## amorphous InGaZnO4 of low density (4.75 g/cm³), Zn atom (bonded to 3 O; to 4 O without the defect; 2.94 Å from the defect) at interstitial H (charge +1; as a hydroxyl; nearest metals Ga at 2.4 Å, In at 2.7 Å, Zn at 2.9 Å, In at 2.9 Å and Zn at 3.2 Å)
LAK on r2SCAN geometries results
remark: such values missed their lab check; a learned potential made the glass
⁶⁷Zn C_Q: 49.3 MHz

## gas-phase DEA process e⁻ + Ni(OH) → Ni + OH⁻
B2GP-PLYP-D3(BJ)//ωB97X-D3(BJ) results
remark: not checked against measurements; the double hybrid and the other functionals disagree; spin-contaminated; an electronic state is unsure
thermodynamic threshold (T = 0 K): 0.81 eV

## greenockite (CdS), As$_{S}$
DD-RSH-CAM results
remark: this method missed its lab check on levels
0–0 transition energy for electron capture starting from charge state 0: 1.42 eV
reorganization energy for electron capture by the q = 0 defect: 0.51 eV
average phonon energy ⟨ħω⟩ for electron trapping at a defect of charge 0: 23 meV
lower bound on the electron–phonon coupling strength (Huang–Rhys S) for electron capture at defect charge 0: 22.1
classical energy barrier to non-radiative electron capture by the defect in charge state 0: 0.41 eV
peak emission energy E$_{em}$ for electron capture at charge 0 (if radiative): 0.91 eV

## fluorinated monoclinic ZrO2(-111), with 18.0 F per nm², ligand transfer F* + Si(CH3)4 → CH3* + SiF(CH3)3, which hands CH3 to a top Zr atom (originally bonded to 5 F and 3 O), 1.33 nm² cell
transition-state theory on r2SCAN+rVV10 results
remark: this method missed its lab check on barriers; a higher saddle may lie on the way; a lower path may exist; other bonds change too; the products lie above the transition state; the starting site has a lower form; the surface is metastable, as it has a lower form
log10 r (r in s⁻¹ per free site) from the gas phase at 1 Torr, 150 °C: -14.6
log10 r (r in s⁻¹ per free site) from the gas phase at 1 Torr, 250 °C: -11.7
log10 r (r in s⁻¹ per free site) from the gas phase at 1 Torr, 350 °C: -9.7
log10 of the first-order rate constant in s⁻¹ for reaction of the adsorbed reactant at 150 °C: -8.1
log10 of the first-order rate constant in s⁻¹ for reaction of the adsorbed reactant at 250 °C: -4.5
log10 of the first-order rate constant in s⁻¹ for reaction of the adsorbed reactant at 350 °C: -2.1

## the reaction Zr(N(CH3)2)2* + H* → Zr(N(CH3)2)* + HN(CH3)2* on Si-terminated ZrSi2(021) (axes c < a < b)
rev-vdW-DF2 results
remark: this method missed its lab check; the saddle is only one stage's, and another may be higher; DFT didn't follow the whole path
reaction barrier referenced to the separately adsorbed reactants: 1.11 eV

## GaN, As$_{N}$-P$_{N}$ pair, net charge 0 e
r²SCAN results
remark: such values missed their lab check
initial-state ΔBE(N 1s) vs. defect-free crystal (single atom at r = 3.6 Å from defect center): -0.01 eV
N 1s BE(defective) − BE(pristine), initial state only, 3-atom mean for the lower-valued of 2 kinds of site at 4.3 Å from the defect centre: -0.02 eV
mean N 1s BE shift vs. defect-free bulk in the initial-state approximation (2 atoms 4.3 Å from the defect centre, higher-valued of 2 groups at this distance): 0.01 eV
initial-state ΔBE(N 1s) vs. defect-free crystal (single atom at r = 4.9 Å from defect center): -0.06 eV

## β-Si$_3$N$_4$(0001) terminated with 6.0 NH$_2$ and 6.0 NH groups per nm², reaction N-H* + SiHCl3 → N-SiHCl2* + HCl (first ligand exchange), 1.50 nm² simulation cell
transition-state theory on ωB97M-V//r2SCAN+rVV10 results
remark: r2SCAN+rVV10 missed its lab check on barriers; a lower path may exist
log10 r (r in s⁻¹ per free site), from the gas phase at 1 Torr and 100 °C: 2.3
log10 r (r in s⁻¹ per free site), from the gas phase at 1 Torr and 200 °C: 1.9
log10 r (r in s⁻¹ per free site), from the gas phase at 1 Torr and 300 °C: 1.7
log10 r (r in s⁻¹ per free site), from the gas phase at 1 Torr and 400 °C: 1.6

## adsorbed NH$_3$ on bare Ni(111), 1.20 intact molecules per nm²
r2SCAN+rVV10 results
shortest bond from adsorbate N to surface Ni: 2.02 Å
largest N-H bond length change upon adsorption: 0.003 Å

## gas-phase reaction SiCl3(NHEt) → SiCl3(NH2) + C2H4
PBE0-D3(BJ) results
imaginary frequency of the transition state (absolute value): 2006 cm^-1
length of the C-H bond being cleaved at the first-order saddle point: 1.347 Å
length of the N-C bond being cleaved at the first-order saddle point: 2.086 Å
internuclear distance of the partially formed N-H bond in the activated complex: 1.413 Å

## the reaction cyclo[C(CHC)CHCHCHCHCH]* → cyclo[C(CHC)CHCCHCHCH]* + H* on Ru(0001)
rev-vdW-DF2 results
remark: not checked against measurements
reaction energy for separately adsorbed reactants and products: 0.30 eV

## aqueous cleavage of the Si-O bond of Si(OSiH3)2(SiH3)-OSiH3 (a cluster model of silicon's native oxide) by HF2⁻, 3 extra explicit H2O, [etchant] = 1 M, associative pathway
r2SCAN-D4/SMD//B3LYP-D4 results
remark: this method missed its lab check; the change with temperature is unreliable
log₁₀(k$_{TST}$/s⁻¹) per bond (80 °C, [etchant] = 1 M): 3.5

## the gas-phase dissociative electron attachment e⁻ + TaCl4I → TaCl3I⁻ + Cl
PBE0-D3(BJ)//ωB97X-D3(BJ) results
remark: not checked against measurements
thermodynamic threshold (T = 0 K): 1.61 eV

## W$_3$Ni$_2$N (space group P4$_1$32), geometry optimized at the r²SCAN level
r²SCAN results
average Fermi velocity: 1.90 ×10⁵ m/s

## In-Ga-Zn oxide (amorphous, 2:3:1 metal atomic ratio), Ga atom (bonded to 4 O; 3.56 Å from the defect) at interstitial H (charge -1; as a hydroxyl; nearest metals Zn at 2.5 Å, Ga at 2.5 Å, Ga at 2.6 Å, Ga at 2.8 Å and Ga at 3.2 Å)
r²SCAN results
remark: such values missed their lab check; a learned potential made the glass; metals trap two of the electrons, and in HSE06 such forms are almost never as stable as charge +1
⁷¹Ga C_Q: 6.4 MHz
EFG asymmetry parameter η: 0.60

## crystalline InAs (F-43m) containing 6.25 Cd_In impurities per hundred In sites (1.1×10²¹ cm⁻³), ordered neutral dopants, lattice constants fixed at pristine r2SCAN+rVV10 values
r²SCAN results
remark: not checked against measurements
mean stress-free linear lattice strain: -0.061 %
(Δa/a)/N$_{dopant}$: -0.55 Å3
calculated strain-only band gap change ΔE$_g$ on doping: 0.010 eV

## gas-phase reaction Ru(chd)(CO)2 + Si(CH3)(OSiH3)3 → Ru(Si(OSiH3)3)(CH3)(chd)(CO)2, second reactant: a molecular model of a methyl; surface modeled: a low-k organosilicate; chd: 1,3-cyclohexadiene
transition-state theory with Eckart tunneling on ωB97M-V//ωB97X-D3(BJ) results
remark: not checked against measurements
log10 of the fraction of collisions leading to reaction at 100 °C (high-pressure limit): -12.3
log10 of the fraction of collisions leading to reaction at 200 °C (high-pressure limit): -11.4
log10 of the fraction of collisions leading to reaction at 300 °C (high-pressure limit): -10.7
log10 of the fraction of collisions leading to reaction at 400 °C (high-pressure limit): -10.3

## methylated a-SiO$_2$ slab modeling SiOCH, bearing 2.8 Si-CH$_3$ groups and 1.4 OH groups per nm², reaction CH3O3S* + H* → MeSO3H at a full inhibitor layer of methanesulfonic acid (bound by MeSO3H + OH* → CH3SO3* + H2O; 0.7 per nm²), 1.45 nm² periodic slab model
r2SCAN+rVV10 results
remark: this method missed its lab check on layers' densities and losses; a lower path may exist; one patch of a glass that a learned potential made; the products lie above the transition state; the saddle may be that of another motion; the slab may have a lower form
ΔE‡: 1.08 eV

## Al (space group Fm$\bar{3}$m), Nb replacing Al at the coherent twin interface with (111) twin plane
RPBE on rescaled r2SCAN geometries (VASP) results
remark: not checked against measurements; the reference site may not be converged
segregation energy at the site closest to the fault plane (negative = bound): -0.054 eV

## the gas-phase ion-pair formation e⁻ + GaBr3(thf) → GaBr2(thf)⁺ + Br⁻ + e⁻, thf: tetrahydrofuran
B2GP-PLYP-D3(BJ)//ωB97X-D3(BJ) results
remark: not checked against measurements
thermodynamic threshold (T = 0 K): 6.77 eV

## polar dissociation of an isolated YCl$_3$(PH$_3$) molecule to YCl$_3$⁻ and PH$_3$⁺ by electron impact
B2GP-PLYP-D3(BJ)//ωB97X-D3(BJ) results
remark: not checked against measurements
thermodynamic threshold (T = 0 K): 9.13 eV

## OH-terminated amorphous HfO$_2$ (6.7 OH nm⁻²), reacted Si(nPr)Cl3 (split into C3H7Cl2Si (on O) and Cl (on Hf)), θ = 0.84 nm⁻²
r2SCAN on r2SCAN+rVV10 geometries results
remark: one small patch, and a learned potential made the glass; other products may be lower
change in vacuum level on adsorption (after minus before): 0.45 eV

## Si0.5Ge0.5(100), with OH on each dimer's Si and H on its Ge, on alternate sides of the row, butanethiol adsorbed, 1.22 nm² cell
transition-state theory on HSE06-D3(BJ)//r2SCAN+rVV10 results
remark: not checked against measurements; one random arrangement of the alloy
Arrhenius parameter E$_a$ of molecular desorption at 250 °C: 0.63 eV
log10 of the rate coefficient for molecular desorption in s⁻¹ at 150 °C: 9.7
log10 of the rate coefficient for molecular desorption in s⁻¹ at 250 °C: 11.2
log10 of the rate coefficient for molecular desorption in s⁻¹ at 350 °C: 12.2
log10 of the rate coefficient for molecular desorption in s⁻¹ at 450 °C: 12.8

## gallium zinc oxide (amorphous, 2 Ga per 1 Zn), Zn atom (neighbours O at 1.98, 1.99, 2.12, 2.12 and 2.27 Å; nearest metal Zn at 2.85 Å; 2.8 Å from the defect) at interstitial H (charge 0; as H on metal; nearest metals Zn at 1.7 Å, Ga at 1.9 Å, Ga at 2.6 Å, Zn at 2.8 Å and Ga at 3.4 Å)
HSE06 on r2SCAN geometries results
remark: a learned potential made the glass; the structure isn't a minimum in HSE06; this form is never the stable one in HSE06
site-projected s spin magnetisation (PAW sphere): -0.001 electrons
n$_p$↑ − n$_p$↓ within the atomic PAW sphere: -0.001 electrons
d contribution to the atomic spin moment inside the PAW sphere: 0.000 electrons

## gas-phase dissociative electron attachment e⁻ + 2-C5F8 → CF3CF2CCCF2⁻ + F, parent molecule: octafluoro-2-pentyne
PBE0-D3(BJ)//ωB97X-D3(BJ) results
remark: not checked against measurements
thermodynamic threshold (T = 0 K): 2.44 eV